Simulation summary

- Ga4Pd2CaSrSi2 (space group #5): HSE06 theoretical band gap 0.00 eV
- Sn4TeS7, neutral tin monovacancy (V_Sn) (next to 6 S) in a sheet, 36-atom host supercell, chemical potentials taken from the elemental phases: PET-OMAD-S (machine-learned potential) defect formation energy 3.75 eV